DFT results

Task: estimate the r2SCAN+D3(BJ) result for Se substituting for Te (site 1 of 2) in W3S4Te2 (Cm) (1 in 6).
Answer: unit-cell edge length a 13.27 Å, lattice parameter b 3.274 Å, c-axis length 10.05 Å, mean distance between the dopant and its 3 nearest neighbours 2.530 Å and per-atom volume change ΔV/V_0 -1.082 %

Task: estimate the DFT-r2SCAN result for titanium on the indium site (Ti_In) (6-fold site) in Pd2In3 (No. 164) (1 out of 18).
Answer: unit-cell edge length a 4.541 Å, c-axis length 5.552 Å, mean distance between the dopant and its 6 nearest neighbours 2.672 Å and per-atom volume change ΔV/V_0 -0.674 %

Task: estimate the DFT-r2SCAN result for IrNiSi (No. 216).
Answer: unit-cell edge length a 5.443 Å

Task: estimate the DFT-r2SCAN result for Cu substituting for Zr in reidite (ZrSiO4) (I41/a) (1 in 8).
Answer: unit-cell edge length a 4.725 Å, c-axis length 10.59 Å and per-atom volume change ΔV/V_0 0.009 %

Task: estimate the DFT-r2SCAN result for Mo6IrCu (No. 200).
Answer: unit-cell edge length a 4.930 Å

Q: What does DFT-r2SCAN give for YPt6Ga (No. 123)?
A: The unit-cell edge length a is 4.039 Å and the c-axis length is 7.886 Å.

Task: estimate the DFT-r2SCAN result for WPt6In (No. 123).
Answer: unit-cell edge length a 3.966 Å and c-axis length 8.018 Å

Task: estimate the DFT-r2SCAN result for silicon on the aluminum site (Si_Al) in In2GaAlAs4 (No. 156) (1 out of 4).
Answer: unit-cell edge length a 4.168 Å, c-axis length 13.64 Å, mean distance between the dopant and its 4 nearest neighbours 2.468 Å and per-atom volume change ΔV/V_0 0.214 %